DFT results

Compound; Space group; System; Theory; Result
Y6C2NO3; C2/m, #12; at 4 GPa; r2SCAN meta-GGA; "longest O–X distance (X = first-shell neighbor) 2.469 angstrom; relative change in volume ΔV/V0 -2.527 %"
N2O; Pnma; at 1 GPa; HSE06+D3; "longest O–X distance (X = first-shell neighbor) 1.187 angstrom; relative change in volume ΔV/V0 -10.30 %"
BeCd2O3; Imm2, #44; -0.8% (001) biaxial strain; HSE06 hybrid DFT; "longest O–X distance (X = first-shell neighbor) 1.813 angstrom; perpendicular strain ε⊥ along the (001) normal 1.007 %"
brownmillerite-type Sr2In2O5; -; uniaxial [100] strain of +0.8%; r2SCAN meta-GGA; "longest O–X distance (X = first-shell neighbor) 2.664 angstrom; strain averaged over the two transverse directions -0.269 %"
calcium metagermanate perovskite; Pnma, #62; uniaxial [001] strain of +0.5%; r2SCAN meta-GGA; "longest O–X distance (X = first-shell neighbor) 1.908 angstrom; strain averaged over the two transverse directions -0.137 %"
calcium peroxide; Immm, #71; -0.75% (100) biaxial strain; r2SCAN meta-GGA; "longest O–X distance (X = first-shell neighbor) 1.503 angstrom; perpendicular strain ε⊥ along the (100) normal 0.667 %"
beta-selenium dioxide; -; -; r²SCAN+D3(BJ); longest O–X distance (X = first-shell neighbor) 1.808 angstrom
YWO4; Cmmm, #65; -2% (001) biaxial strain; r2SCAN meta-GGA; "longest O–X distance (X = first-shell neighbor) 2.346 angstrom; perpendicular strain ε⊥ along the (001) normal 1.534 %"
tantala; Pmmn, #59; uniaxial [010] strain of -3%; r2SCAN meta-GGA; "longest O–X distance (X = first-shell neighbor) 2.145 angstrom; strain averaged over the two transverse directions 1.060 %"
Cs2OsO2F4; C2/m, #12; uniaxial [001] strain of -2.4%; r2SCAN meta-GGA; "longest O–X distance (X = first-shell neighbor) 1.737 angstrom; strain averaged over the two transverse directions 0.608 %"
theta-aluminum oxide; -; at 4.5 GPa; r2SCAN meta-GGA; "longest O–X distance (X = first-shell neighbor) 1.980 angstrom; relative change in volume ΔV/V0 -2.077 %"
Pb3O4; Pbam; +1.5% uniaxial strain along [010]; r2SCAN meta-GGA; "longest O–X distance (X = first-shell neighbor) 2.547 angstrom; strain averaged over the two transverse directions -0.299 %"
niobium(V) oxide; C2/m, #12; -; r2SCAN meta-GGA; longest O–X distance (X = first-shell neighbor) 1.908 angstrom
BaSrCu3O5; Amm2, #38; -; r2SCAN meta-GGA; longest O–X distance (X = first-shell neighbor) 1.996 angstrom
WO3; Pbcm; -0.75% uniaxial strain along [100]; HSE06 hybrid DFT; longest O–X distance (X = first-shell neighbor) 1.886 angstrom
orthorhombic potassium niobate; -; -1.6% (010) biaxial strain; r2SCAN meta-GGA; "longest O–X distance (X = first-shell neighbor) 1.965 angstrom; perpendicular strain ε⊥ along the (010) normal 0.990 %"
Na2Hf2O5; C2/m, #12; uniaxial [100] strain of -0.75%; r2SCAN meta-GGA; longest O–X distance (X = first-shell neighbor) 2.614 angstrom
silica; C222_1, #20; at 6 GPa; r2SCAN meta-GGA; "longest O–X distance (X = first-shell neighbor) 1.613 angstrom; relative change in volume ΔV/V0 -17.23 %"
Ba4P2O; Cmce; -1% biaxial strain in the (001) plane; r2SCAN meta-GGA; "longest O–X distance (X = first-shell neighbor) 2.945 angstrom; perpendicular strain ε⊥ along the (001) normal 0.979 %"
PbBiO2F; P2_1/m, #11; uniaxial [001] strain of +1.5%; r2SCAN meta-GGA; longest O–X distance (X = first-shell neighbor) 2.448 angstrom
YZr4O9; P1, #1; at 10 GPa; r2SCAN meta-GGA; "longest O–X distance (X = first-shell neighbor) 2.696 angstrom; relative change in volume ΔV/V0 -4.463 %"
La6Te4SO; C2/m, #12; at 8 GPa; r2SCAN meta-GGA; "longest O–X distance (X = first-shell neighbor) 2.665 angstrom; relative change in volume ΔV/V0 -9.360 %"
SnSe2O6; P2_1/c, #14; +1.2% (100) biaxial strain; HSE06 hybrid DFT; "longest O–X distance (X = first-shell neighbor) 1.702 angstrom; perpendicular strain ε⊥ along the (100) normal -0.807 %"
molybdenum(VI) oxide-II; -; uniaxial [001] strain of +0.75%; r²SCAN+rVV10; "longest O–X distance (X = first-shell neighbor) 1.938 angstrom; strain averaged over the two transverse directions -0.080 %"